Compound, Space group, System, Functional, Remark, Result
YSc2Al6, #191, -, r2SCAN+SOC, -, volume 19.2 Å³ per atom
Hf2TiN, #65, -, OFR2, -, density of states within about 0.2 eV of the Fermi level 0.621 states/eV per atom; mean Fermi velocity 3.066 10⁵ m/s
BaLaPd2Sb2, P-3m1, -, r2SCAN meta-GGA, without LO-TO splitting, highest zone-center phonon 182 cm⁻¹
Mg3Zn3SSe2Te3, #6, -, r2SCAN-L, -, calculated band gap 1.71 eV
HfScCu, P4/mmm, -, DFT (PBEsol), "doubtful: the average over energy may be far from the value at the Fermi level itself, and can even change the other way", density of states within about 0.2 eV of the Fermi level 1.408 states/eV per atom
AgInS2, #166, -, WC, doubtful: it includes the strain energy of another functional's geometry, formation energy -0.38 eV per atom
Zr3PdPt2Zn3In3, #44, pressurized to 10 GPa, r2SCAN meta-GGA, -, density of states within about 0.4 eV of the Fermi level 0.332 states/eV per atom
IrSiGe, #31, -, PET-OMat-S (machine-learned potential), -, shear modulus (Hill average) 64.83 GPa; Young's modulus (Hill average) 169.7 GPa; Poisson's ratio (Hill average) 0.309; longitudinal speed of sound in a polycrystal 4.898 km/s; transverse speed of sound in a polycrystal 2.577 km/s; elastic Debye temperature 336.2 K